Simulation summary

When gaseous RhCp(NCMe)⁺ (doublet, rearranged, cation of: (acetonitrile)(cyclopentadienyl)rhodium) is calculated with ωB97X-D3(BJ), the distance between the closest pair of rhodium and carbon atoms is 2.138 Å and the distance between the rhodium and nitrogen atoms is 2.047 Å.